Pd3Cs2S4 [#69] by r2SCAN+rVV10 → enthalpy of formation -0.90 eV atom⁻¹
ZrTiNb4 [P-3m1] by anisotropic Eliashberg theory in r2SCAN → anisotropic Eliashberg Tc (r2SCAN) 14.2 K
ordered Sc0.75Ga0.25N [#221] by r2SCAN+rVV10 → net magnetization 0.00 Bohr magnetons per atom
MoAgCsO4 [#82] by r2SCAN meta-GGA → cell volume per atom 22.0 A^3/atom
elpasolite Cs2KAlF6 [Fm-3m] by r2SCAN meta-GGA → optical permittivity ε_opt 2.18, wavenumber of the lowest optical phonon at the Γ point 73 cm⁻¹, highest zone-centre vibrational frequency including the LO shift 615 cm⁻¹
CaTi4CN4 [R-3m] by DFT (PBEsol) → Allen–Dynes logarithmic average frequency 39.0 meV, λL (clean limit) 56 nm, ξ_clean 146 nm, superconducting gap variation over the Fermi surface 39 %, λ⟨ω²⟩ 1134 meV²
CuNH2 [Cmcm] by optB86b-vdW → enthalpy of formation -0.09 eV atom⁻¹
AgBaTeBr [#129] by r2SCAN+rVV10 → density 6.23 g/cm^3, energy above the convex hull of competing phases 44 meV atom⁻¹, energy of cohesion 3.83 eV atom⁻¹